[r²SCAN] tetragonal B₂Ir₅Sc₂Si (No. 127): DOS at E_F with SOC = 0.25 per eV per atom, cohesion energy calculated with SO coupling = 6.60 eV per atom
[r2SCAN+rVV10] tetragonal cesium thallium bromide Cs₃Tl₂Br₇ (No. 139): CIELAB lightness L* = 41, redness (a*) = -6, CIE b* = 7, chroma C* = 9
[r²SCAN] tetragonal strontium platinum copper arsenide SrPtCuAs₂ (No. 129): real relative permittivity (n² − k²) at 633 nm = -3.1, absorptive part ε_2 of the complex permittivity for 633 nm light = 7.2
[r2SCAN+rVV10] monoclinic barium yttrium gallium sulfide BaYGaS₄ (No. 11): ⟨V_Bader⟩(Ba) = 26.7 Å³, ⟨V_Bader⟩(Y) = 15.0 Å³, ⟨V_Bader⟩(Ga) = 11.3 Å³, ⟨V_Bader⟩(S) = 29.6 Å³
[r²SCAN] monoclinic intermetallic Ni₄Cu₃Zn₂ (No. 12): Ni 3d orbital occupancy per atom = 9.0, DOS-weighted average of E − E_F over occupied Ni 3d states = -1.56 eV, Cu 3d orbital occupancy per atom = 9.8, DOS-weighted average of E − E_F over occupied Cu 3d states = -3.15 eV, Zn 3d orbital occupancy per atom = 10, DOS-weighted average of E − E_F over occupied Zn 3d states = -7.42 eV
[r²SCAN] monoclinic lithium mercury zinc fluoride Li₂HgZnF₈ (No. 12): DOS(E_F) = 0.25 per eV per atom
[r²SCAN] orthorhombic intermetallic NiCuZn₂ (No. 59): Cu–Zn nearest-neighbor distance = 2.50 Å, Ni–Zn nearest-neighbor distance = 2.53 Å
[r2SCAN+U+rVV10] Rb2NiAuBr6 (I4/mmm): Ni–Br nearest-neighbor distance = 2.41 Å, Au–Br nearest-neighbor distance = 2.56 Å, Rb–Br nearest-neighbor distance = 3.68 Å